{"formula": "scission of surface-bound CCHCHCCHC into surface-bound CCHCHC and CHC on Ru(0001)", "xc": "harmonic transition-state theory on rev-vdW-DF2", "remark": "this method missed its lab check on barriers", "lg(k_fwd/s⁻¹) at 200 °C": 2.3, "lg(k_fwd/s⁻¹) at 300 °C": 4.3, "lg(k_fwd/s⁻¹) at 400 °C": 5.7, "log10 of the reverse rate constant in s⁻¹ at 300 °C, per site at unit coverages": 3.0}
{"formula": "the reaction CF3C(O)2CHC(CF3)O* → hfac* + O* on Ir(111)", "case": "hfac: hexafluoroacetylacetonate", "xc": "harmonic transition-state theory on RPBE//rev-vdW-DF2", "lg(k_fwd/s⁻¹) at 200 °C": 2.7, "lg(k_fwd/s⁻¹) at 300 °C": 4.5, "lg(k_fwd/s⁻¹) at 400 °C": 5.8, "log10 of the reverse rate constant in s⁻¹ at 300 °C, per site at unit coverages": 6.0}
{"formula": "Si2H6* decomposition to SiH3SiH2* and H* on the (111) face of rhodium carrying 1.9 acetylacetonate groups per square nanometer", "case": "1.57 nm² cell, acac: acetylacetonate", "xc": "harmonic transition-state theory on rev-vdW-DF2", "remark": "this method missed its lab check on clean surfaces' barriers; an adsorbed state may be short-lived; only a state on top of the layer, and a chemisorbed one may have been missed; it may split as it lands; the saddle is mainly another motion than the bond's breaking", "lg(k_fwd/s⁻¹) at 200 °C": 6.7, "lg(k_fwd/s⁻¹) at 300 °C": 7.5, "lg(k_fwd/s⁻¹) at 400 °C": 8.0}
{"formula": "scission of surface-bound Mo(OH)Cl3 into surface-bound MoCl3 and OH on Mo(110)", "xc": "harmonic transition-state theory on optB88-vdW//rev-vdW-DF2", "remark": "the same calculation in rev-vdW-DF2 missed its lab check on barriers; the path may rise further; only an estimate, as no saddle converged; further bonds break past the saddle", "lg(k_fwd/s⁻¹) at 200 °C": 8.7, "lg(k_fwd/s⁻¹) at 300 °C": 9.5, "lg(k_fwd/s⁻¹) at 400 °C": 10.1, "log10 of the reverse rate constant in s⁻¹ at 300 °C, per site at unit coverages": 13.1}